DFT results

Within DFT (LDA), Zr3Bi2 (space group R-3m) is found to have a density of states within about 0.2 eV of the Fermi level of 0.673 states/eV per atom.
Within optPBE-vdW, trigonal ZrHfNbN3 (space group No. 156) is found to have a density of states within about 0.2 eV of the Fermi level of 0.358 states/eV per atom.
tetragonal AgCu7 (space group No. 123) was studied in DFT-PBEsol, where its density of states within about 0.2 eV of the Fermi level equals 0.295 states/eV per atom.
tetragonal Y3RuNi2 (space group No. 123) was studied in DFT (r2SCAN), where its density of states within about 0.2 eV of the Fermi level equals 0.539 states/eV per atom.
Within hybrid DFT (HSE06), trigonal Mg2Y3Zn (space group No. 164) is found to have a density of states within about 0.2 eV of the Fermi level of 0.848 states/eV per atom, a shear modulus (Hill average) of 32.72 GPa, a Young's modulus (Hill average) of 79.96 GPa, an elastic constant C11 of 102.6 GPa, an elastic constant C12 of 26.38 GPa and an elastic constant C13 of 15.44 GPa.
TaAgAl (space group P4/nmm) was studied in hybrid DFT (HSE06), where its density of states within about 0.2 eV of the Fermi level equals 0.371 states/eV per atom.
Within hybrid DFT (HSE06), tetragonal Sr2CuZnO4 (space group No. 123) ((001) in-plane biaxial strain of +1%) is found to have a density of states within about 0.2 eV of the Fermi level of 0.071 states/eV per atom, an energy relative to the unstrained cell of 2.067 meV/atom and a mean in-plane stress, positive in tension of 2.015 GPa.
Within DFT (r2SCAN), MoPd4 (space group I4/m) is found to have a density of states within about 0.2 eV of the Fermi level of 0.791 states/eV per atom.
tetragonal Mg2TiAl (space group No. 123) was studied in DFT-PBEsol, where its density of states within about 0.2 eV of the Fermi level equals 0.586 states/eV per atom, its mean Fermi velocity equals 3.752 10⁵ m/s, its shear modulus (Hill average) equals 46.88 GPa, its Young's modulus (Hill average) equals 115.7 GPa, its elastic constant C11 equals 104.5 GPa and its elastic constant C12 equals 71.78 GPa.
tetragonal Zr2PdBi3 (space group No. 115) was studied in r2SCAN+SOC, where its density of states within about 0.2 eV of the Fermi level equals 0.524 states/eV per atom.
tetragonal YTi2N3 (space group No. 139) (3 GPa) was studied in DFT (r2SCAN), where its density of states within about 0.2 eV of the Fermi level equals 0.396 states/eV per atom.
Within DFT-PBEsol, tetragonal SnNBr (space group No. 129) (remark: doubtful) is found to have a density of states within about 0.2 eV of the Fermi level of 0.350 states/eV per atom.